MS-B86bl gives CsCl-type TiIr (remark: doubtful: it includes the strain energy of another functional's geometry) an energy relative to the Cmmm structure of 117.3 meV/atom.